DFT results

formula  space group  system  method  remark  result
F⁻ attack on B(OH)₂–OSi(OH)₃ with B–O bond rupture in water (molecular model of borosilicate glass)  -  no explicit water beyond the model, etchant concentration 1 mol·L⁻¹, associative mechanism  ωB97M-V/C-PCM//B3LYP-D4  this method missed its lab check; with so few waters the separated reactants lie too high, so the etchant seems too reactive  Gibbs free energy of the reactant complex relative to the separated reactants at 25 °C -61.4 kJ/mol; first transition-state free energy referenced to the reactants at infinite separation (boron–fluorine bond formation, 25 °C) -23.7 kJ/mol; free energy ΔG of the reaction intermediate referenced to infinitely separated reactants (adduct, 25 °C) -63.9 kJ/mol; Gibbs free energy of TS2 (B–O bond cleavage) relative to the separated reactants at 25 °C 28.0 kJ/mol; ΔG of the product complex vs. separated reactants (25 °C) -24.7 kJ/mol
TiSi₂  Fddd, #70  free-standing (111) nanofilm (thickness 1.24 nm), shortest axis a, longest axis c, slab of 20 atomic planes terminated by Si on both sides, cut 0.28 Å above the next Si plane, top face carrying an ordered H layer at 4.4 atoms nm⁻², at 300 K with current in the [11̄0] direction  PBEsol on rescaled r²SCAN geometries  not checked against measurements  G_ball/W 5.12 G₀/nm; ballistic conductance per unit area 0.321 ×10¹⁵ S/m²; bulk-normalized ballistic conductance per area 0.514; electrical conductivity normalized to the bulk value for the same constant relaxation time 0.231
diffusion of the Ni vacancy along the (101) twin boundary in MnP-type NiSi  -  -  RPBE  not checked against measurements  energy barrier to migration along [010] 0.53 eV; energy barrier to migration along [1̄01] 0.95 eV; migration barrier along the easiest direction, referenced to bulk -1.30 eV; migration barrier in the easiest direction minus the bulk's, plus the segregation energy -1.39 eV
amorphous In-Ga-Zn-O (In:Ga:Zn = 1:4:1)  -  Ga atom (bonded to 5 O at 1.86 to 2.00 Å), sample 8, generated by quenching, no defect introduced  HSE06 on r²SCAN geometries  such values missed their lab check; a learned potential made the glass  C_Q(⁷¹Ga) -7.7 MHz
non-crystalline In-Ga oxide of metal composition In:Ga = 1:5  -  Ga atom (bonded to 4 O; 2.88 Å from the defect) at an O vacancy (charge +2; the missing O was bonded to 2 Ga; nearest metals Ga at 2.7 Å, Ga at 2.7 Å, Ga at 2.9 Å, Ga at 2.9 Å and Ga at 3.4 Å)  HSE06 on r²SCAN geometries  such values missed their lab check; a learned potential made the glass; includes a lasting rearrangement of the glass  C_Q(⁷¹Ga) -25.3 MHz
2-atom Ta cluster on β-Si₃N₄(101̄0) with 4.5 NH₂ and 4.5 NH per nm²  -  lowest-energy geometry found, no chemical reaction with the support  r²SCAN+rVV10  this method missed its lab check; may include a change of the surface itself; rests on an intact structure that is metastable against reacting with the surface  average adatom–adatom binding energy per atom of the cluster, isolated-adatom reference (positive = attractive) 1.55 eV; E_(N−1) + E1 − EN (adsorbed clusters and isolated adatom) 3.10 eV; formation energy per atom with respect to bulk metal 4.84 eV; E_bind per atom, free-atom reference (positive = stable) 3.46 eV
(101)-oriented α-cristobalite SiO₂ with a single-silanol surface concentration of 4.9 × 10¹⁴ cm⁻²  -  V atom (in Cl2H2NV; bonded to N and 2 Cl, and to O of the surface) of the adsorbed product of the step O-VCl3* + NH3 → O-VCl2(NH2)* + HCl (earlier: VCl4 binds at O-H and loses Cl as HCl), adsorbate coverage of 0.61 per nm²  r²SCAN ΔSCF on r²SCAN+rVV10 geometries  its lab check passed, but had no case like this; its calibration, in a metal, may not carry over; the product may have lower forms; less sure, as electrons probably drifted into a level that the hole pulls down; about the mean of a spin-split line; less sure for a transition metal in a compound  V 2p3/2 binding energy (referenced to the vacuum level of the adsorbate-free surface, calibrated to one measured line) 522.14 eV
a-HfO₂ on a-SiO₂  -  Hf atom (bonded to 6 O at 2.01 to 2.22 Å; 4.2 Å from the defect's centre; 1.5 Å into the amorphous HfO2 from the interface) at interstitial O (charge -2; 0.3 Å into the amorphous SiO2 from the interface) in a stack  PBEsol ΔSCF on HSE06 geometries  atoms' shifts narrowly missed their lab check; one small model of the interface; includes a wider rearrangement of the stack; atoms move off their sites; the frozen core made Hf's shifts 21% too large in test molecules  hafnium 4f binding energy minus its average over the interior of the amorphous HfO₂ lacking the defect -0.45 eV; initial-state contribution to the Hf 4f core-level shift relative to the mean line position inside defect-free amorphous HfO₂ -0.61 eV; Hf 4f final-state shift, referenced to the mean peak position in the interior of the pristine amorphous HfO₂ 0.16 eV